LDA gives rocksalt YN (uniaxially strained by +2% along [001], zero transverse strain) an E$_{strain}$ of 6.081 meV atom⁻¹ and a σ (uniaxial, tension positive) of 6.659 GPa.
SevenNet-0+D3(BJ) (machine-learned potential) predicts that Mg$_2$Mn$_2$S$_3$Se in Cm (uniaxially strained by +3% along [001], zero transverse strain) has an E$_{strain}$ of 5.492 meV atom⁻¹ and a σ (uniaxial, tension positive) of 2.609 GPa.
PET-OMAD-S (machine-learned potential) gives Ga$_2$Al$_6$N$_4$Sb$_3$As in Cm (+3% [010] uniaxial strain) an E$_{strain}$ of 6.659 meV atom⁻¹ and a σ (uniaxial, tension positive) of 3.534 GPa.
PET-OMat-S (machine-learned potential) gives Ag$_2$CoSiTe$_4$ in I-42m (+1.6% isotropic strain within the (001) plane) an E$_{strain}$ of 1.958 meV atom⁻¹ and a mean in-plane stress σ$_∥$ (positive = tensile) of 0.685 GPa.
PET-OMat-S (machine-learned potential) predicts that FePd$_2$Se$_2$ in Ibam (-0.8% [010] uniaxial strain) has an E$_{strain}$ of 0.362 meV atom⁻¹ and a σ (uniaxial, tension positive) of -0.902 GPa.
MACE-MPA-0 (machine-learned potential) predicts that Ru$_3$Ir$_4$Co in Amm2 (uniaxially strained by +3% along [100], zero transverse strain) has an E$_{strain}$ of 20.60 meV atom⁻¹ and a σ (uniaxial, tension positive) of 15.32 GPa.
PET-MAD-S 1.6 (machine-learned potential) predicts that Hf$_4$BC$_3$ in Pm-3m (+1.6% [111] uniaxial strain) has an E$_{strain}$ of 3.391 meV atom⁻¹ and a σ (uniaxial, tension positive) of 5.426 GPa.
SevenNet-l3i5+D3(BJ) (machine-learned potential) predicts that AgSe$_2$O$_5$ in C2/c (-4.5% biaxial (001) strain at constant perpendicular cell length) has an E$_{strain}$ of 12.01 meV atom⁻¹ and a mean in-plane stress σ$_∥$ (positive = tensile) of -3.188 GPa.
PET-OMat-S (machine-learned potential) gives Bi$_2$CN$_2$O$_2$ in P-3m1 (+2.4% isotropic strain within the (10-10) plane) an E$_{strain}$ of 7.032 meV atom⁻¹ and a mean in-plane stress σ$_∥$ (positive = tensile) of 2.889 GPa.
PET-OMAD-S (machine-learned potential) predicts that MgZnPt$_6$ in Fm-3m (-0.8% isotropic strain within the (111) plane) has an E$_{strain}$ of 2.252 meV atom⁻¹ and a mean in-plane stress σ$_∥$ (positive = tensile) of -3.027 GPa.
GFN1-xTB (tight binding) predicts that NiSi$_2$ in Fm-3m (-1.5% isotropic strain within the (001) plane) has an E$_{strain}$ of -0.118 meV atom⁻¹ and a mean in-plane stress σ$_∥$ (positive = tensile) of 0.178 GPa.
r2SCAN+rVV10 gives SnAs$_4$Se$_7$ in P-3m1 (+1.2% [11-20] uniaxial strain) an E$_{strain}$ of 0.862 meV atom⁻¹ and a σ (uniaxial, tension positive) of 1.008 GPa.
r²SCAN predicts that BaCuZn2 in Cmcm (+3% biaxial strain in the (100) plane, other dimensions held) (remark: doubtful) has an E$_{strain}$ of 11.91 meV atom⁻¹.
MACE-MPA-0 (machine-learned potential) predicts that Ba$_2$AgAu$_4$Sb$_3$ in P-4m2 (+2.25% [110] uniaxial strain) has an E$_{strain}$ of 1.084 meV atom⁻¹ and a σ (uniaxial, tension positive) of 0.584 GPa.
PBEsol gives Ta4SnC2Se in P-6m2 (-1.5% uniaxial strain along [1-100]) (remark: doubtful) an E$_{strain}$ of 2.473 meV atom⁻¹.
SevenNet-l3i5+D3(BJ) (machine-learned potential) predicts that Zr2TiPtS8 in P2/m (+1.2% uniaxial strain along [010]) has an E$_{strain}$ of 1.036 meV atom⁻¹ and a σ (uniaxial, tension positive) of 1.409 GPa.
SevenNet-l3i5 (machine-learned potential) predicts that Co$_3$Ga in Pm-3m (+1% isotropic strain within the (001) plane) has an E$_{strain}$ of 0.578 meV atom⁻¹ and a mean in-plane stress σ$_∥$ (positive = tensile) of 0.765 GPa.
EAM (force field) gives Ta$_2$Co in I4/mcm (+2% isotropic strain within the (110) plane) an E$_{strain}$ of 9.484 meV atom⁻¹ and a mean in-plane stress σ$_∥$ (positive = tensile) of 4.733 GPa.
SevenNet-0+D3(BJ) (machine-learned potential) gives UBi2O6 in P-3m1 (+2% biaxial strain in the (0001) plane) an E$_{strain}$ of 7.691 meV atom⁻¹ and a mean in-plane stress σ$_∥$ (positive = tensile) of 4.316 GPa.
PET-OMat-S (machine-learned potential) predicts that CrPt$_{12}$Zn$_3$ in P4/mmm (-0.5% isotropic strain within the (001) plane) has an E$_{strain}$ of 0.429 meV atom⁻¹ and a mean in-plane stress σ$_∥$ (positive = tensile) of -0.940 GPa.
PBEsol predicts that C40 WSi$_2$ (+0.8% [1-100] uniaxial strain) has an E$_{strain}$ of 1.015 meV atom⁻¹ and a σ (uniaxial, tension positive) of 3.063 GPa.
LDA gives Co4Ga in I4/m (-1.2% biaxial strain in the (001) plane) an E$_{strain}$ of 2.613 meV atom⁻¹ and a mean in-plane stress σ$_∥$ (positive = tensile) of -3.437 GPa.
PBEsol predicts that Pb5SnS5Se in Pm (+2% uniaxial strain along [100]) has an E$_{strain}$ of 1.709 meV atom⁻¹ and a σ (uniaxial, tension positive) of 1.112 GPa.
PET-OMat-S (machine-learned potential) predicts that KReBr$_6$ in R-3 (-1% isotropic strain within the (0001) plane) has an E$_{strain}$ of 0.324 meV atom⁻¹ and a mean in-plane stress σ$_∥$ (positive = tensile) of -0.150 GPa.